Computed values

MgMo2Rh3 (P4/mmm)
functional: SevenNet-l3i5 (machine-learned potential)
elastic constant C44: 87.81 GPa
Poisson's ratio (Hill average): 0.330
longitudinal speed of sound in a polycrystal: 5.156 km/s
transverse speed of sound in a polycrystal: 2.595 km/s
elastic Debye temperature: 349.8 K

Mg5ZnSe (P4/mmm)
functional: SevenNet-l3i5 (machine-learned potential)
elastic constant C44: 11.45 GPa
Poisson's ratio (Hill average): 0.372
longitudinal speed of sound in a polycrystal: 4.627 km/s
transverse speed of sound in a polycrystal: 2.091 km/s
elastic Debye temperature: 252.9 K

Ta2HfSi2C5 (P3m1)
functional: PET-MAD-S 1.6 (machine-learned potential)
elastic constant C44: 56.75 GPa
Poisson's ratio (Hill average): 0.306
longitudinal speed of sound in a polycrystal: 6.139 km/s
transverse speed of sound in a polycrystal: 3.248 km/s
elastic Debye temperature: 460.6 K

W2TiSi2C5 (P3m1)
functional: PET-MAD-S 1.6 (machine-learned potential)
elastic constant C44: 65.86 GPa
Poisson's ratio (Hill average): 0.313
longitudinal speed of sound in a polycrystal: 6.560 km/s
transverse speed of sound in a polycrystal: 3.421 km/s
elastic Debye temperature: 500.1 K

HfCoGe2Si2 (R3m)
functional: SevenNet-l3i5 (machine-learned potential)
elastic constant C44: 59.69 GPa
Poisson's ratio (Hill average): 0.366
longitudinal speed of sound in a polycrystal: 4.982 km/s
transverse speed of sound in a polycrystal: 2.290 km/s
elastic Debye temperature: 301.3 K

Hf2ZrTiN4 (P4mm)
functional: PET-OMat-S (machine-learned potential)
elastic constant C44: 107.3 GPa
Poisson's ratio (Hill average): 0.264
longitudinal speed of sound in a polycrystal: 6.559 km/s
transverse speed of sound in a polycrystal: 3.715 km/s
elastic Debye temperature: 546.8 K

In3AlAs4 (I-42m)
functional: PET-OMAD-S (machine-learned potential)
elastic constant C44: 35.39 GPa
Poisson's ratio (Hill average): 0.297
Vickers hardness (empirical estimate): 3.991 GPa
longitudinal speed of sound in a polycrystal: 4.195 km/s
transverse speed of sound in a polycrystal: 2.254 km/s
elastic Debye temperature: 250.5 K

MgMo2Se4 (Fd-3m)
functional: GGA-PBEsol
remark: not the ground state
elastic constant C44: 21.19 GPa
largest spin moment on one atom: 2.087 μB
Poisson's ratio (Hill average): 0.374
longitudinal speed of sound in a polycrystal: 3.912 km/s
transverse speed of sound in a polycrystal: 1.754 km/s
elastic Debye temperature: 207.5 K

HfRhP (F-43m)
functional: LDA
elastic constant C44: 80.51 GPa
Poisson's ratio (Hill average): 0.353
longitudinal speed of sound in a polycrystal: 5.171 km/s
transverse speed of sound in a polycrystal: 2.467 km/s
elastic Debye temperature: 322.8 K

CdHg2Zn2S5 (R3m)
functional: PET-MAD-S 1.6 (machine-learned potential)
elastic constant C44: 16.41 GPa
Poisson's ratio (Hill average): 0.363
longitudinal speed of sound in a polycrystal: 3.890 km/s
transverse speed of sound in a polycrystal: 1.806 km/s
elastic Debye temperature: 212.3 K

BaPdP (P63/mmc)
functional: PET-OMAD-S (machine-learned potential)
elastic constant C44: 29.02 GPa
Poisson's ratio (Hill average): 0.337
longitudinal speed of sound in a polycrystal: 4.096 km/s
transverse speed of sound in a polycrystal: 2.032 km/s
elastic Debye temperature: 236.6 K

Rb2TeO4 (I-42m)
functional: SevenNet-0+D3(BJ) (machine-learned potential)
elastic constant C44: 1.73 GPa
Poisson's ratio (Hill average): 0.422
longitudinal speed of sound in a polycrystal: 2.696 km/s
transverse speed of sound in a polycrystal: 0.988 km/s
elastic Debye temperature: 108.4 K

Ti2Pd2Zn2InAl (P-4m2)
functional: PET-OMat-S (machine-learned potential)
elastic constant C44: 64.32 GPa
Poisson's ratio (Hill average): 0.370
longitudinal speed of sound in a polycrystal: 4.665 km/s
transverse speed of sound in a polycrystal: 2.119 km/s
elastic Debye temperature: 282.1 K

Mg2CuGaSe4 (I-42m)
functional: PET-OMAD-S (machine-learned potential)
elastic constant C44: 24.88 GPa
Poisson's ratio (Hill average): 0.340
longitudinal speed of sound in a polycrystal: 4.307 km/s
transverse speed of sound in a polycrystal: 2.121 km/s
elastic Debye temperature: 246.7 K

RbNaSe (P4/nmm)
functional: PET-OMat-S (machine-learned potential)
elastic constant C44: 9.71 GPa
Poisson's ratio (Hill average): 0.264
longitudinal speed of sound in a polycrystal: 3.153 km/s
transverse speed of sound in a polycrystal: 1.785 km/s
elastic Debye temperature: 186.0 K

RuCuBi2O6 (R3)
functional: SevenNet-l3i5 (machine-learned potential)
remark: not the ground state
elastic constant C44: 28.13 GPa
Poisson's ratio (Hill average): 0.265
longitudinal speed of sound in a polycrystal: 2.889 km/s
transverse speed of sound in a polycrystal: 1.634 km/s
elastic Debye temperature: 226.3 K

Y3OsZn2 (P4/mmm)
functional: PET-OMat-S (machine-learned potential)
elastic constant C44: 41.04 GPa
Poisson's ratio (Hill average): 0.282
longitudinal speed of sound in a polycrystal: 4.019 km/s
transverse speed of sound in a polycrystal: 2.216 km/s
elastic Debye temperature: 262.6 K

PdRh2 (I4/mmm)
functional: PET-OMat-S (machine-learned potential)
elastic constant C44: 119.2 GPa
Poisson's ratio (Hill average): 0.298
longitudinal speed of sound in a polycrystal: 5.348 km/s
transverse speed of sound in a polycrystal: 2.870 km/s
elastic Debye temperature: 391.6 K

In5P4As (I-4m2)
functional: GFN1-xTB (tight binding)
elastic constant C44: 28.04 GPa
Poisson's ratio (Hill average): 0.345
Vickers hardness (empirical estimate): 3.379 GPa
longitudinal speed of sound in a polycrystal: 4.446 km/s
transverse speed of sound in a polycrystal: 2.165 km/s
elastic Debye temperature: 241.7 K

In5PAsSb3 (R3m)
functional: PET-OMat-S (machine-learned potential)
elastic constant C44: 17.71 GPa
Poisson's ratio (Hill average): 0.290
Vickers hardness (empirical estimate): 3.074 GPa
longitudinal speed of sound in a polycrystal: 3.624 km/s
transverse speed of sound in a polycrystal: 1.970 km/s
elastic Debye temperature: 203.8 K

Sc2MgO4 (R3m)
functional: rigid-ion Morse (force field)
elastic constant C44: 64.96 GPa
Poisson's ratio (Hill average): 0.355
longitudinal speed of sound in a polycrystal: 8.278 km/s
transverse speed of sound in a polycrystal: 3.930 km/s
elastic Debye temperature: 566.7 K

AgGa2SbTe2 (I-4m2)
functional: SevenNet-0 (machine-learned potential)
elastic constant C44: 15.69 GPa
Poisson's ratio (Hill average): 0.347
longitudinal speed of sound in a polycrystal: 3.158 km/s
transverse speed of sound in a polycrystal: 1.528 km/s
elastic Debye temperature: 162.3 K

Cs2MgI4 (I4/mmm)
functional: GGA-PBEsol
elastic constant C44: 1.91 GPa
highest zone-centre vibration of the computed cell: 190.5 cm⁻¹
Poisson's ratio (Hill average): 0.337
longitudinal speed of sound in a polycrystal: 2.169 km/s
transverse speed of sound in a polycrystal: 1.075 km/s
elastic Debye temperature: 101.3 K

ZnYSn2 (P4/mmm)
functional: HSEsol
elastic constant C44: 24.37 GPa
Poisson's ratio (Hill average): 0.344
longitudinal speed of sound in a polycrystal: 3.799 km/s
transverse speed of sound in a polycrystal: 1.854 km/s
elastic Debye temperature: 220.0 K